First-principles data

r2SCAN predicts that Hf2FeIn (P4/mmm) (remark: doubtful: it relaxed to a cell whose proportions differ from the given one's by over 8%) has a DOS within ~0.2 eV of E_F of 0.404 states/eV per atom, an average Fermi velocity of 4.061 10⁵ m/s, a spin polarization ratio near the Fermi energy of 28.83 % and a highest spin moment of any atom of 1.870 μ_B.
PBEsol+SOC gives Nb2MoSe2Te4 (P3m1, trigonal) a DOS within ~0.2 eV of E_F of 0.815 states/eV per atom.
PBEsol gives Mn3Co5 (Pmm2, orthorhombic) a DOS within ~0.2 eV of E_F of 1.246 states/eV per atom, a spin polarization ratio near the Fermi energy of 10.89 % and a highest spin moment of any atom of 1.005 μ_B.
vdW-DF predicts that Hf2NbTe6 (C2/m, monoclinic) has a DOS within ~0.2 eV of E_F of 0.508 states/eV per atom.
PBEsol predicts that Ta6FeP2 (P-62m) (+1.12% shear strain between [1-100] and [11-20]) has a DOS within ~0.2 eV of E_F of 0.701 states/eV per atom, an energy relative to the unstrained structure of 0.645 meV per atom and a shearing stress of 1.190 GPa.
MGGAC predicts that Y5Ga4 (C2/m) has a DOS within ~0.2 eV of E_F of 0.581 states/eV per atom.
vdW-DF2 predicts that TaVW2 (Fm-3m) has a DOS within ~0.2 eV of E_F of 0.893 states/eV per atom and an average Fermi velocity of 5.451 10⁵ m/s.
r2SCAN+D3(BJ)-ATM predicts that B11 TiCu has a DOS within ~0.2 eV of E_F of 0.576 states/eV per atom and an average Fermi velocity of 3.946 10⁵ m/s.
PBEsol gives Hf2Nb3N4 (P-3m1, trigonal) a DOS within ~0.2 eV of E_F of 0.331 states/eV per atom.
PBEsol predicts that MnFe3Co3Pt (P4mm, tetragonal) (biaxially strained by -3% in the (001) plane, cell otherwise fixed) (remark: not the ground state) has a DOS within ~0.2 eV of E_F of 1.324 states/eV per atom, a spin polarization ratio near the Fermi energy of 26.13 %, a highest spin moment of any atom of 2.637 μ_B, a magnetocrystalline anisotropy per atom (positive favours an easy axis over an easy plane) of 0.289 meV per atom, an E_MCA/V (easy axis positive) of 4.241 MJ/m³ and a m_L (most magnetic element) of 0.098 μ_B.
r2SCAN predicts that Sn2GePb (I-42d, tetragonal) (+0.75% [001] uniaxial strain) has a DOS within ~0.2 eV of E_F of 0.078 states/eV per atom, an energy relative to the unstrained structure of 0.223 meV per atom and an applied uniaxial stress (σ > 0 for tension) of 0.321 GPa.
PBEsol gives PdInSn (R3m, rhombohedral) a DOS within ~0.2 eV of E_F of 0.423 states/eV per atom and an average Fermi velocity of 7.346 10⁵ m/s.